Calculations on ordered MgSn0.6Ge0.4P2 in Pna21, No. 33 with HSE06 yield a calculated band gap E_g of 2.16 eV.